First-principles data

1. hexagonal O3 S1 (P6322, #182): DFT-HSE06 calculated direct gap E_g,dir 0.903 eV
2. orthorhombic Pb2 S3 Se1 (Pmc21, #26): DFT-HSE06 calculated E_gap 0.51 eV
3. monoclinic O8 Si3 Sn1 (C2, #5): DFT (LDA) (remark: doubtful) m_h* (harmonic average over directions) 4.154 m₀
4. monoclinic Pb8 S5 Se1 Te2 (P2/m, #10), +4.5% uniaxial strain along [001], other dimensions held: DFT-HSE06 calculated E_gap 0.58 eV
5. PbSi5 (Fmm2), at 1 GPa: DFT-PBEsol mean atomic volume 23.7 A^3/atom
6. monoclinic Bi1 Ca2 La1 O6 (C2/m, #12): SevenNet-0 (machine-learned potential) (remark: without LO-TO splitting) highest phonon wavenumber at q = 0 (without LO–TO splitting) 568 cm-1
7. rhombohedral Cu1 Pd2 Sn4 (R-3m, #166): DFT-PBEsol D(E) averaged from about 0.2 eV below to about 0.2 eV above E_F 0.366 states/eV per atom
8. Zr3AlN (Cmcm), +0.8% biaxial strain in the (010) plane: DFT-r2SCAN maximum distance from N to its first-shell neighbors 2.323 Å, ε_⊥ (normal to the (010) plane) -0.645 %
9. hexagonal Bi2 Hf6 P1 (P-62m, #189): DFT-r2SCAN power reflection coefficient at 589 nm 58.09 %, k at 589 nm 3.617, optical constant n at 193 nm 1.916, k at 193 nm 2.108
10. hexagonal Au2 Cu1 Mg3 Y3 (P-62m, #189): PET-OMat-S (machine-learned potential) mean atomic volume 22.4 A^3/atom
11. tetragonal Al1 Mn1 Si1 (P4/nmm, #129): TASK D(E) averaged from about 0.2 eV below to about 0.2 eV above E_F 0.327 states/eV per atom, DOS spin polarization near E_F 30.58 %, maximum site-projected spin moment 2.542 Bohr magnetons
12. W3Se4 (P63/m), on the lattice of Nb3Se4: PET-OMat-S (machine-learned potential) Hill shear modulus 31.44 GPa, Young's modulus (Voigt–Reuss–Hill average) 77.99 GPa, single-crystal elastic constant C11 82.93 GPa, single-crystal elastic constant C12 23.11 GPa, single-crystal elastic constant C13 31.56 GPa, single-crystal elastic constant C33 122.2 GPa
13. monoclinic Ag2 Al1 Cu9 Ni3 (Cm, #8): DFT-HSE06 calculated E_gap 0.00 eV
14. orthorhombic N (C2221, #20): DFT (LDA) mean atomic volume 17.3 A^3/atom
15. Mo3Co2NiSi3 (P3m1), -2% uniaxial strain along [1-100]: DFT-HSE06 D(E) averaged from about 0.2 eV below to about 0.2 eV above E_F 0.386 states/eV per atom, strain energy 1.246 meV/atom, longitudinal stress in uniaxial tension (+) or compression (−) -1.954 GPa
16. W2CoPtNi2 (P4mm): r²SCAN+SOC calculated E_gap 0.00 eV
17. triclinic Co1 Fe1 Ge4 Y2 (P1, #1): r²SCAN+rVV10 (remark: doubtful: it includes the strain energy of another functional's geometry) relative energy vs. Amm2 ordering -18.14 meV/atom
18. tetragonal As1 Mo1 O2 Sr1 (P4/mmm, #123): optB88-vdW D(E) averaged from about 0.2 eV below to about 0.2 eV above E_F 0.366 states/eV per atom
19. hexagonal Al1 Mg2 Zn1 (P63/mmc, #194): AM05 mean atomic volume 19.0 A^3/atom
20. trigonal Au3 Ca2 In2 Pd1 (P3m1, #156): DFT-r2SCAN lattice parameter a 4.693 Å, c-axis length 9.143 Å, ρ_calc 9.591 g/cm^3, mean NN distance 2.871 Å, minimum distance from Pd to its nearest neighbors 2.773 Å, maximum distance from Pd to its first-shell neighbors 3.124 Å
21. trigonal Ba1 O2 Zn1 (P3121, #152), -2.4% biaxial strain in the (10-10) plane, other dimensions held: optB88-vdW (remark: doubtful) m_h* (harmonic average over directions) 3.219 m₀
22. orthorhombic Ge1 Mo2 Nb4 Si3 (Immm, #71): HISS (remark: doubtful: it includes the strain energy of another functional's geometry) relative energy vs. Amm2 ordering -0.542 meV/atom
23. Na2Mo2O7 (P-1): SevenNet-0 (machine-learned potential) frequency of the lowest Γ-point optical mode (negative values denote imaginary frequencies) 41.02 cm-1
24. orthorhombic Al1 Ce1 Ga3 Ni1 (Cmcm, #63): MACE-MPA-0 (machine-learned potential) bulk elastic modulus 83 GPa